Computed values

| formula | space group | case | functional | energy relative to the unstrained cell [meV/atom] | shear stress [GPa] |
|---|---|---|---|---|---|
| FrCdCl3 | Pm-3m | +2.25% shear strain between [110] and [001] | PET-MAD-S 1.6+D3(BJ) (machine-learned potential) | 0.785 | 0.370 |